{"formula": "antiparallel bilayer of MoSi2N4 with its upper layer shifted 5/12 of the cell's long diagonal from AbBcBbA AcCbCcA stacking", "case": "sites lettered from the bottom, anions in capitals, AbBcBbA BaAcAaB is at 1/3", "xc": "r2SCAN+rVV10", "remark": "not checked against measurements", "energy relative to AbBcBbA BaAcAaB stacking [meV per unit cell]": 13.95, "interlayer spacing between the facing atomic planes [Å]": 2.976}